DFT results

1. Sn₅Ge₆C (space group Cm, monoclinic), neutral Sn on the Ge site (site 5 of 6), 36-atom cell, from the pure elements: r2SCAN E_form 0.1 eV
2. ordered Ba₀.₇₅Sr₀.₂₅Au (space group Im-3m, cubic), neutral vacant Sr site, 32-atom cell, from the pure elements: r2SCAN E_form 1.4 eV
3. In₄GaAlN₆ (space group P3, trigonal), neutral vacant N site (next to 1 Al and 3 In), 36-atom cell: LDA calculated widest DOS gap near the Fermi level EF 1.301 eV, calculated occupied-unoccupied gap 0.000 eV
4. Ti₂VNb₂Cr₂ (space group C2/m, monoclinic): LDA (remark: doubtful: it includes the strain energy of another functional's geometry) heat of formation 0.1 eV/atom